interstitial B at the (211) twin boundary in C11b WSi2 (one solute atom per 0.85 nm²) was studied in DFT (r2SCAN) (remark: not checked against measurements), where its minimum segregation energy over all sites, referenced to an interstitial site in bulk WSi2 (negative = attractive) equals -1.71 eV.